r²SCAN+rVV10//rev-vdW-DF2 gives the reaction Ru(cymene)(tmm)* → Ru(cymene)* + tmm* on Ru(0001) precovered with 10.1 H per nm² (1.59 nm² cell, cymene: p-cymene, tmm: trimethylenemethane) (remark: the same calculation in rev-vdW-DF2 missed its lab check on clean surfaces' barriers; the search may have missed a lower arrangement of the layer; the path may rise further; any barrier to entering the layer is left out; only an estimate, as no saddle converged) a TS energy vs. gas-phase reactant of -1.56 eV.
RPBE//rev-vdW-DF2 gives the reaction AlH2I* → AlHI* + H* on Mo(110) a TS energy vs. gas-phase reactant of -2.76 eV.
RPBE//rev-vdW-DF2 predicts that the reaction Rh(C2H4)2(Cp)* → Rh(cyclo[CCHCHCHCH])(C2H4)2* + H* on Rh(111) precovered with 5.1 O per nm² (simulation cell of 1.57 nm² in the surface plane) (remark: any barrier to entering the layer is left out) has a TS energy vs. gas-phase reactant of 0.82 eV.
r²SCAN+rVV10//rev-vdW-DF2 predicts that Ni/Si-terminated NiSi(111): SiI3OC(CH3)(CHC(CH3)(O))* -> acac* + SiI3* (acac: acetylacetonate) (remark: the same calculation in rev-vdW-DF2 missed its lab check; only an estimate, as no saddle converged) has a TS energy vs. gas-phase reactant of -1.95 eV.
RPBE//rev-vdW-DF2 gives CH3Cl(ads) → CH3(ads) + Cl(ads) on Si-terminated CoSi2(111) a TS energy vs. gas-phase reactant of 1.35 eV.
optB88-vdW//rev-vdW-DF2 predicts that the reaction N2* → 2 N* on Si-terminated tetragonal MoSi2(112) precovered with 16.9 Si per nm² (simulation cell of 1.24 nm² in the surface plane) (remark: the same calculation in rev-vdW-DF2 missed its lab check on clean surfaces' barriers; the layer has a lower arrangement that the search missed; the surface itself rearranges; counts from the reactant's rearranged layer) has a TS energy vs. gas-phase reactant of 0.36 eV and a ΔEa,app (covered − clean), with gas-phase reference states of -0.53 eV.
rev-vdW-DF2 predicts that the reaction Ir(EtCp)(cod)* → Ir(cyclo[C(CHCH3)CHCHCHCH])(cod)* + H* on Ir(111) precovered with 7.4 O per nm² (1.61 nm² cell, cod: 1,5-cyclooctadiene) (remark: this method missed its lab check on clean surfaces' barriers) has a TS energy vs. gas-phase reactant of -0.06 eV.
RPBE//rev-vdW-DF2 gives the reaction C6H6* → CHCHCHCHCHCH* on Co(0001) a TS energy vs. gas-phase reactant of 1.26 eV.
r²SCAN+rVV10//rev-vdW-DF2 gives AlF2I* → AlF2* + I* on Al/Ni-terminated NiAl(110) (remark: the same calculation in rev-vdW-DF2 missed its lab check) a TS energy vs. gas-phase reactant of -2.23 eV.
RPBE//rev-vdW-DF2 gives the reaction SiClI3* → SiClI2* + I* on Si-terminated ZrSi2(021) (axes c < a < b) (remark: the path may rise further; only an estimate, as no saddle converged; the top lies below the separated reactants or products) a TS energy vs. gas-phase reactant of 0.27 eV.
rev-vdW-DF2 predicts that the reaction Al(CH3CH(CH2)CH3)2(Me-amd)* → Al(CH3CH(CH2)CH3)(Me-amd)* + CH3CH(CH2)CH3* on Al/Co-terminated CoAl(110) (Me-amd: N,N'-dimethylacetamidinate) (remark: this method missed its lab check; the saddle has no imaginary mode on a rigid slab) has a TS energy vs. gas-phase reactant of -1.73 eV.
RPBE//rev-vdW-DF2 gives the reaction C6H6* → cyclo[CCHCHCHCHCH]* + H* on Si-terminated C54-TiSi2(111) a TS energy vs. gas-phase reactant of 1.47 eV.
rev-vdW-DF2 gives CH3NH2* → CH3NH* + H* on the Sc/Si-terminated ScSi(010) surface (lattice constants c < a < b) (remark: this method missed its lab check) a TS energy vs. gas-phase reactant of -0.18 eV.
r²SCAN+rVV10//rev-vdW-DF2 gives Al(C2H5)2I(a) → Al(C2H5)I(a) + C2H5(a), Al3Sc(111), Al/Sc termination (remark: the same calculation in rev-vdW-DF2 missed its lab check) a TS energy vs. gas-phase reactant of -1.37 eV.
RPBE//rev-vdW-DF2 predicts that the reaction Cu(acac)2* → Cu(acac)* + acac* on Al-terminated θ-CuAl2(001) precovered with 2.7 C2H5 per nm² (1.83 nm² cell, acac: acetylacetonate) (remark: the saddle has no imaginary mode on a rigid slab; the surface itself rearranges) has a TS energy vs. gas-phase reactant of -1.12 eV.